crystal, symmetry, measured, theory, remark, formation energy per atom [eV/atom]
trigonal NbVInC, P-3m1, -, SevenNet-l3i5 (machine-learned potential), -, -0.41
monoclinic TiNbNiAl5, P2, -, DFT-HSE06, doubtful: it includes the strain energy of another functional's geometry, -0.37
monoclinic PbCdSn2Se4, P2/m, -, DFT (LDA), -, -0.44
orthorhombic Sc4SbS2, Cmcm, -, DFT-PBEsol, -, -1.52
tetragonal BaMnSb2, P4/nmm, -, PET-OMat-S (machine-learned potential), -, -0.46
tetragonal Ba4CuAuAs2, P4/mmm, -, BEEF-vdW, -, -0.87
CuBr2, C2/m, "formation enthalpy -34 kcal/mol, or -0.491 eV/atom (298 K)", DFT (LDA), -, -0.62
cubic HfCu4Cd, F-43m, -, DFT-PBEsol, -, -0.17